DFT results

- AlGa4As4Sb [R3m]: r²SCAN formation energy -0.42 eV per atom
- NbCaO3 [Pnma]: OFR2 (remark: doubtful: it includes the strain energy of another functional's geometry) formation energy -2.93 eV per atom
- Pt3Rh3IrFe2 [Cm]: MACE-MPA-0 (machine-learned potential) (remark: not the ground state) formation energy -0.08 eV per atom
- Sn2Pb2S2TeSe [C2/m]: PBEsol formation energy -0.43 eV per atom